First-principles data

We ran CCSD(T)//ωB97X-D3(BJ) on dissociative electron attachment to gas-phase GeBr2 yielding GeBr⁻ + Br (remark: not checked against measurements) and found that its thermochemical threshold Eth(0 K) is 1.97 eV.

When a substitutional sulfur impurity at the oxygen site (S_O) in sinoite (Si2ON2) is calculated with r²SCAN with HSE06 band edges + a polaron self-interaction correction (remark: the host's gap may be too narrow; the carriers probably lie mostly on the host's atoms), the charge-state transition level (0/+1) referenced to the VBM is 0.81 eV and the charge-state transition level (0/+1) under the CBM is 5.80 eV.

We ran optB88-vdW//rev-vdW-DF2 on the surface reaction CCHCHC_ads → CCHCC_ads + H_ads on single-crystal Co(0001) (remark: not checked against measurements) and found that its energy change of the surface reaction, each species adsorbed on its own is 0.45 eV.

We ran transition-state theory on ωB97M-V//PBE0-D3(BJ) with Lindemann falloff on the gas-phase reaction SiH3I → SiHI + H2 (remark: this method missed its lab check on main-group rates) and found that its log10 k (s⁻¹) at 300 °C in 100 Pa N2 is -9.8.

We ran PBE0-D3(BJ)//ωB97X-D3(BJ) on the gas-phase ion-pair formation e⁻ + Se(OH)2 → Se(OH)⁺ + OH⁻ + e⁻ (remark: not checked against measurements) and found that its thermochemical threshold Eth(0 K) is 10.32 eV.

When one Ni atom on a free-standing trigonal-prismatic (1H) MoSe2 monolayer missing one Se atom from its upper face (at the transition state for passing through) is calculated with r²SCAN+rVV10, the vertical displacement from the sheet midplane, upward positive is -0.08 angstrom, the atoms-in-molecules (AIM) charge on Ni is -0.01 e, the Hirshfeld moment on Ni is 0.00 Bohr magnetons, the net magnetic moment (spin) is 0 Bohr magnetons, the d_min(Ni–Mo) is 2.25 angstrom and the d_min(Ni–Se) is 2.41 angstrom.

We ran r²SCAN-D4//PBE0-D3(BJ) on the gas-phase reaction [InH]2 → 2 InH (remark: not checked against measurements) and found that its 298 K dissociation enthalpy is 130.4 kJ/mol.

When the cleavage of the Ge–Ge bond in the Ge cluster model GeF3-GeH3 by aqueous HF2⁻ (3 further explicit waters, etchant at 1 mol/L, associative path) is calculated with PBE0-D3(BJ)/SMD//B3LYP-D4 (remark: this method missed its lab check), the G(TS4) − G(separated reactants) at 25 °C (TS4 involving 2 H transfers) is 122.7 kJ/mol and the relative free energy of the product complex (PC) at 25 °C, with the sum of the isolated reactants set to zero is 7.5 kJ/mol.

When ion-pair production in the gas phase (e + Rh(CO)3 → CO⁺ + Rh(CO)2⁻ + e) is calculated with B2GP-PLYP-D3(BJ)//ωB97X-D3(BJ) (remark: not checked against measurements), the thermochemical threshold Eth(0 K) is 12.95 eV.

We ran r²SCAN+rVV10 with PBEsol's Born charges and ε∞ on anatase TiO2 with 2 Sc for Ti and 1 O vacancy in 8 formula units (lowest arrangement found, stress-free, space group P1, the ideal anatase cell's axes a ≤ b, single domain at 0 K and fixed strain) (remark: this method missed its lab check; the anatase cell is probably only metastable; the anatase cell is partly reconstructed) and found that its dielectric constant along b between fields of ±1 MV/cm is 25.7, its induced dipole moment per unit volume along b at 1 MV/cm (dielectrically stiffer sense) is 2.17 μC/cm², its stored energy density at 1 MV/cm along the b axis for the stiffer field polarity is 1.08 J/cm³, its change in polarization on applying 1 MV/cm along the softer of the ±b directions is 2.21 μC/cm² and its energy storage density at 1 MV/cm along b, in the softer direction is 1.10 J/cm³.

When initially bare TiN(100), after replacing 2.8 N per nm² by O (0.71 nm² cell) is calculated with RPBE//r²SCAN+rVV10, the work function Φ is 2.44 eV and the modification-induced work function change, ΔΦ is -0.19 eV.

We ran r²SCAN on an In atom (bonded to 6 O; 2.73 Å from the defect) at an O vacancy holding one H (charge -1; as H on metal; the missing O was bonded to 2 In and 1 Zn; nearest metals In at 1.6 Å, In at 1.8 Å, Zn at 2.3 Å, In at 3.2 Å and In at 3.3 Å) in amorphous In-Zn-O with In:Zn = 1:1 (remark: not checked against measurements; a learned potential made the glass; the structure isn't a minimum in HSE06; it may ionize in a larger cell; metals trap two of the electrons, and in HSE06 such forms are almost never as stable as charge +1; without the cell's charged background, about 0.2 eV higher per unit of positive charge; with the core hole its sign may differ) and found that its In 1s XPS binding energy shift (initial-state approximation) referenced to the mean of all In sites in the defect-free film is -0.49 eV and its In 1s BE shift (initial state only, same atom, defective minus pristine) is 0.14 eV.

When a surface O atom (bonded to H and 3 Al; 0.1 Å below the adsorbate-free surface's top heavy atom) beside reacted H2S (split into SH (on Al) and H (on O)) on bare α-Al2O3(0001) (coverage 0.73 per nm²) is calculated with r²SCAN on r²SCAN+rVV10 geometries (remark: other products may be lower), the Bader charge on O in the ground state is -1.53 e and the Q_Bader of O (final state, incl. core-hole charge) is -0.96 e.

When the gas-phase reaction Ge(OtBu)4 → Ge(OtBu)3 + OtBu is calculated with PBE0-D3(BJ), the d(Ge-O) to the leaving ligand in the reactant is 1.751 angstrom, the total WMBO to the leaving ligand is 0.79, the relaxed force constant of the bond that breaks is 396 N/m, the Σq_Bader over the atoms of the leaving ligand, reactant state is -0.63 e and the electronic dissociation energy to unrelaxed fragments is 399 kJ/mol.

When CH adsorbed on Rh(211) is calculated with rev-vdW-DF2 (remark: this method missed its lab check), the formation energy (reference species: CH4(g), H2(g)) is 0.53 eV.

We ran ωB97M-V/SMD//B3LYP-D4 with 12 explicit outer waters on aqueous [Ni(CO3)(H2O)4] (octahedral, triplet, ligand bound by 2 O; ligand, in any protonation state: carbonate) and found that its sum of IAO charges on the outer-shell water molecules is 0.13 e.

We ran GGA-PBEsol on amorphous Mo60Si15N25 (a-Mo60Si15N25) (melt-quenched) (remark: a learned potential made the glass) and found that its Si–Si distance of closest approach is 2.27 angstrom, its shortest Si–N nearest-neighbor distance is 1.76 angstrom, its shortest Si–Mo nearest-neighbor distance is 2.37 angstrom, its N–N distance of closest approach is 2.36 angstrom, its shortest N–Mo nearest-neighbor distance is 1.93 angstrom and its Mo–Mo distance of closest approach is 2.42 angstrom.

We ran r²SCAN on Mg on Hf's site in HfZrO4 (Pc) (net spin 1 μB at charge +1 and 0 μB at charge 0, in a metastable form at charge 0) (remark: the same atoms are lower as another defect; the host also self-traps holes; such energies were too low in their lab check) and found that its Franck-Condon photoionization energy for hole release from charge +1 is 1.40 eV.

We ran scalar-relativistic ωB97M-V on an isolated pair of neutral Cd and Pt atoms (lowest electronic state found, relative to the separate atoms) (remark: not checked against measurements) and found that its interatomic potential at 0.9 Å is 464.3 eV and its interatomic potential at 1 Å is 293.7 eV.

When an In atom (bonded to 4 O at 2.01 to 2.07 Å) in amorphous InGaZnO4 with a low mass density of 4.75 g cm⁻³ (defect-free, quenched sample 2) is calculated with r²SCAN (remark: such values missed their lab check, which had only other elements; a learned potential made the glass), the quadrupole coupling constant C_Q of ¹¹⁵In is 258 MHz and the asymmetry parameter of the nuclear quadrupole interaction is 0.70.

When an O atom (bonded to 3 In and 1 Zn at 2.10 to 2.25 Å) in amorphous In-Ga-Zn-O (In:Ga:Zn = 4:1:1) (defect-free, quenched sample 4) is calculated with LAK on r²SCAN geometries (remark: such values missed their lab check; a learned potential made the glass), the C_Q(¹⁷O) is 2.37 MHz.

We ran transition-state theory on r²SCAN+rVV10 with PBEsol's prefactor on a single Cu adatom on a pseudomorphic Co monolayer on Cu(100) (remark: not checked against measurements; the program warned about an electronic state; the added element's arrangement is assumed; the prefactor is assumed, and may be tenfold off) and found that its adatom-surface atom exchange rate per path at 25 °C is 0.016 s⁻¹, its adatom-surface atom exchange rate per path at 100 °C is 12 s⁻¹, its adatom-surface atom exchange rate per path at 250 °C is 23000 s⁻¹ and its adatom-surface atom exchange rate per path at 400 °C is 1.5e+06 s⁻¹.

We ran r²SCAN+rVV10 on polar orthorhombic (Pca21) ZrO2 with In on 12.5% of the cation sites and compensating vacancies on 3.12% of the O sites (stress-free, one quasi-random Zr28In4O62 cell, uniform polarization reversal with oxygen crossing the cation planes, through Pbcm) and found that its average relative displacement of anions and cations on polarization reversal is 0.751 angstrom and its effective charge of an anion over its travel is -2.02 e.

When the gas-phase dissociative ionization e⁻ + AlMe2(OAc) → AlMe(OAc) + CH3⁺ + 2 e⁻ is calculated with r²SCAN-D4//ωB97X-D3(BJ) (remark: not checked against measurements), the thermochemical threshold Eth(0 K) is 13.57 eV.